DFT results

We ran GGA-PBEsol on ordered W0.5Mo0.5 [Cmm2, #35] (+1% biaxial strain in the (001) plane) and found that its density of states within about 0.2 eV of the Fermi level is 0.568 states/eV per atom, its energy relative to the unstrained cell is 4.391 meV/atom and its mean in-plane stress, positive in tension is 4.663 GPa.